Computed values

monoclinic zirconium(IV) oxide (P2₁/c, monoclinic), defect pair of Al on the Zr site and N on the O site, charge +1, spin 1/2, on the O site with 3 Zr at a mean 2.09 Å, about C1 symmetry, nucleus: O with 3 Zr at 2.03 to 2.19 Å, 2.84 Å from the atom with the most spin / r2SCAN on HSE06 geometries (remark: this charge is never the stable one) / ¹⁷O nuclear quadrupole coupling e²Qq/h 0.62 MHz / local spin population from Voronoi analysis 0.020 electrons
monoclinic HfO2 (P21/c), Y on Hf's site next to interstitial Li, charge +1, spin 1/2, about C1 symmetry, nucleus: O with 2 Hf at 2.01 to 2.09 Å and 1 Y at 2.16 Å, 2.9 Å from the atom with the most spin / r2SCAN on HSE06 geometries (remark: a lower, rearranged state exists) / ¹⁷O nuclear quadrupole coupling e²Qq/h 1.57 MHz / local spin population from Voronoi analysis 0.041 electrons
alpha-aluminum(III) oxide, Ca on the Al site, charge +2, spin 3/2, about C3 symmetry, nucleus: O with 3 Al at 1.87 to 1.95 Å, 1 O at 2.14 Å and 1 Ca at 2.16 Å, 2.14 Å from the atom with the most spin, mean of 3 alike / r2SCAN on HSE06 geometries (remark: the ground state is unsure) / ¹⁷O nuclear quadrupole coupling e²Qq/h -6.23 MHz / local spin population from Voronoi analysis 0.414 electrons